formula & space group & measured & functional & result \\
\hline
Sb2 Sn4 Te1 & R$\bar{3}$m & - & r2SCAN & ratio of the second-greatest to the greatest of the three principal plasma energies 0.94; share of sunlight that a flat surface absorbs 20 %; transmittance of daylight through a film 10 nm thick 12 %; plasmonic quality −ε1/ε2 at 350 nm 2.62; reflectance at 350 nm 82 %; contrast of the reflectance between polarisations at 350 nm 2 points \\
hexagonal U$_{2}$Mo & - & - & HSE06, intrinsic part, bands filled at 300 K & spin Hall conductivity in HSE06 -1954 ħ/e S/cm; spin Hall conductivity in HSE06 with the spin along its own flow 1326 ħ/e S/cm \\
Au3AsS3 & P-43m & - & strained cells' stresses (r2SCAN+rVV10) & longitudinal modulus, as AMSET was given it 28 GPa \\
Mo2B & Fddd & Mo2B (tetragonal, I4/mcm): formation enthalpy = -106.8 kJ/mol & r2SCAN & formation energy -0.32 eV per atom \\